Calculated properties

Formula  Case  Method  Average hafnium–alcohol O bond length [Å]  Mean Hf–OH bond distance [Å]  Mean Hf–O(water) bond distance [Å]  Number of hydrogen bonds accepted from the solute by outer-shell water molecules  Number of H-bonds accepted by the solute from the outer waters
[Hf(C2H5O2)(OH)(H2O)6]²⁺(aq)  dodecahedral, singlet, ligand bound by 1 alcohol O, protonated at alcohol O; ligand, in any protonation state: ethylene glycol  B3LYP-D4/C-PCM with 12 explicit outer waters  2.047  2.065  2.310  10  3